Simulation summary

Sr2Sc2CoO6 (Cmce)
functional: PBE+U
magnetic moment per atom: 0.25 μ_B/atom

BaSnN2C2S2Cl2 (No. 6), +1.6% equibiaxial strain in (001), other strain components zero
functional: HSE06@PBE
remark: doubtful: the step to a band edge, which was taken from another method's bands, may not hold here
calculated band gap: 3.46 eV